First-principles data

Task: estimate the HSE result for a neutral C vacancy in Ta2PdC (R-3m) (28-atom cell).
Answer: density of states within about 0.4 eV of the Fermi level 0.447 states/eV per atom

Q: What does r²SCAN give for Ta-site W in tetragonal TaZn3 (P4/mmm, #123) (1 in 8)?
A: The density of states within about 0.4 eV of the Fermi level is 0.256 states/eV per atom.

Q: What does HSE give for O-site N in fluorite plutonium(IV) oxide (1 in 16) (remark: doubtful: the cells may be in different spin or electronic states, so their differences needn't come from the stated change)?
A: The density of states within about 0.4 eV of the Fermi level is 0.167 states/eV per atom.

Task: estimate the GGA-PBEsol result for Sn substituting for As in Cu3AsS2Se2 (Fmm2) (1 in 4).
Answer: density of states within about 0.4 eV of the Fermi level 0.386 states/eV per atom

Q: What does r²SCAN+D3(BJ) give for monoclinic BrClITi (P2_1/m, #11) (remark: doubtful: the cell's symmetry or starting geometry may have kept it from a lower structure)?
A: The density of states within about 0.4 eV of the Fermi level is 0.637 states/eV per atom, the spin polarisation near the Fermi level is 29.61 % and the largest spin moment on one atom is 0.146 μB.

Q: What does HSE give for Pd-site Co (6-fold site) in orthorhombic Ge3Pd2 (Pnma, #62) (6.25% Co)?
A: The density of states within about 0.4 eV of the Fermi level is 0.202 states/eV per atom.

Task: estimate the DFT-LDA result for triclinic C3Cu2S3 (P-1, #2).
Answer: density of states within about 0.4 eV of the Fermi level 0.237 states/eV per atom

Task: estimate the r²SCAN result for Pd-site Ag in tetragonal GaNiPd (P4/nmm, #129) (1 in 8).
Answer: density of states within about 0.4 eV of the Fermi level 0.552 states/eV per atom

Q: What does HSE give for Ni-site Nb in B2 nickel monoaluminide (1 in 16)?
A: The density of states within about 0.4 eV of the Fermi level is 0.337 states/eV per atom.

Q: What does GGA-PBEsol give for S-site Se in cubic Pd3S4 (Fd-3m, #227) (1 in 32)?
A: The density of states within about 0.4 eV of the Fermi level is 0.438 states/eV per atom.

Task: estimate the rVV10 result for the neutral Sn self-interstitial in rhombohedral NbS6Sn2 (R-3, #148) (36-atom cell).
Answer: density of states within about 0.4 eV of the Fermi level 0.305 states/eV per atom

Task: estimate the GGA-PBEsol result for a neutral Al vacancy (site 2 of 3) in Y2NiAl8 (P4/mmm) (33-atom cell).
Answer: density of states within about 0.4 eV of the Fermi level 0.331 states/eV per atom

Q: What does GGA-PBEsol give for Nb-site Ti in tetragonal FeGe2Nb (P4/nmm, #129) (1 in 8)?
A: The density of states within about 0.4 eV of the Fermi level is 0.630 states/eV per atom, the spin polarisation near the Fermi level is -24.17 %, the net spin moment of the cell is 20.91 μB and the largest spin moment on one atom is 2.480 μB.

Task: estimate the r²SCAN+SOC result for Ca substituting for Mg in SrMg2Rh (Cmcm) (1 in 16).
Answer: density of states within about 0.4 eV of the Fermi level 0.493 states/eV per atom

Q: What does HSE give for NbCo3NiAg (R3m)?
A: The density of states within about 0.4 eV of the Fermi level is 0.505 states/eV per atom, the spin polarisation near the Fermi level is -36.48 % and the largest spin moment on one atom is 1.919 μB.

Task: estimate the GGA-PBEsol result for Zr4Ru7Ge6 (Im-3m).
Answer: density of states within about 0.4 eV of the Fermi level 0.590 states/eV per atom

Q: What does HSE give for the neutral Al vacancy (site 3 of 5) in monoclinic Al8CoTi3 (P2/m, #10) (24-atom cell)?
A: The density of states within about 0.4 eV of the Fermi level is 0.390 states/eV per atom.

Task: estimate the HSE06+D3(BJ) result for the neutral Se vacancy (site 8 of 10) in rhombohedral MoNb2Se10Ta2 (R3m, #160) (45-atom cell).
Answer: density of states within about 0.4 eV of the Fermi level 0.436 states/eV per atom

Task: estimate the HISS result for Hf-site W (site 1 of 3) in rhombohedral Hf3N4V (R-3m, #166) (5.56% W) (remark: doubtful: the cell isn't fully relaxed).
Answer: density of states within about 0.4 eV of the Fermi level 0.185 states/eV per atom

Task: estimate the r²SCAN+D3(BJ)+SOC result for NbW6Mo (P4/mmm).
Answer: density of states within about 0.4 eV of the Fermi level 0.379 states/eV per atom

Task: estimate the r²SCAN result for a neutral Cl vacancy (site 1 of 2) in Cs2IrFCl5 (I4mm) (36-atom cell).
Answer: density of states within about 0.4 eV of the Fermi level 0.474 states/eV per atom, spin polarisation near the Fermi level -47.56 %, net spin moment of the cell 2.999 μB and largest spin moment on one atom 0.511 μB

Task: estimate the r²SCAN+SOC result for the neutral Ca self-interstitial in rhombohedral BiCa2O6Sn (R3, #146) (30-atom cell) (remark: doubtful: the average over energy may be far from the value at the Fermi level itself, and can even change the other way).
Answer: density of states within about 0.4 eV of the Fermi level 0.091 states/eV per atom

Task: estimate the GGA-PBEsol result for the neutral Rb self-interstitial in tetragonal RbCuF3 (rubidium copper trifluoride) (P4/mbm, #127) (30-atom cell) (remark: doubtful: it relaxed to a cell whose proportions differ from the given one's by over 8%).
Answer: density of states within about 0.4 eV of the Fermi level 0.315 states/eV per atom

Q: What does rVV10 give for the neutral S vacancy (site 7 of 7) in monoclinic Mo3S7SeTi (Pm, #6) (24-atom cell)?
A: The density of states within about 0.4 eV of the Fermi level is 0.447 states/eV per atom.